{"formula": "Ga2AlN2P", "sg": "P3m1, No. 156", "case": "ε_biax = +2% in the (11-20) plane", "xc": "DFT (PBEsol)", "phonon-limited resistivity at 300 K [μΩ cm]": 40.3}
{"formula": "In5P2N2Sb", "sg": "Cm, No. 8", "xc": "DFT (r2SCAN)", "formation energy [eV per atom]": -0.06}
{"formula": "ZrNi2Si2 (zirconium nickel silicide)", "sg": "I4/mmm, No. 139", "case": "pressurized to 7.5 GPa", "xc": "PET-OMAD-S (machine-learned potential)", "remark": "without LO-TO splitting", "highest zone-center phonon [cm⁻¹]": 538}
{"formula": "Sr2PtH4", "sg": "I4/mmm", "case": "+2% biaxial strain in the (001) plane", "xc": "DFT (PBEsol)", "lowest optical phonon at the zone centre (negative if imaginary) [cm⁻¹]": 80.72}
{"formula": "AgTlS2 (silver thallium sulfide)", "sg": "P-4m2, No. 115", "xc": "hybrid DFT (HSE06)", "theoretical smallest direct gap [eV]": 0.423}
{"formula": "Mg4ScAg intermetallic", "sg": "P4/mmm, No. 123", "xc": "MACE-MPA-0 (machine-learned potential)", "shear modulus (Hill average) [GPa]": 20.98, "Young's modulus (Hill average) [GPa]": 54.79, "elastic constant C11 [GPa]": 73.87, "elastic constant C12 [GPa]": 28.40, "elastic constant C13 [GPa]": 42.85, "elastic constant C33 [GPa]": 49.62}
{"formula": "Na2TiTeO6", "sg": "R3, No. 146", "xc": "MACE-MPA-0 (machine-learned potential)", "remark": "without LO-TO splitting", "highest zone-center phonon [cm⁻¹]": 659}
{"formula": "HgBe3S2Se2", "sg": "Pmm2, No. 25", "case": "ε_biax = -1.6% in the (001) plane", "xc": "LAK", "energy relative to the unstrained cell [meV/atom]": 3.848, "mean in-plane stress, positive in tension [GPa]": -2.054}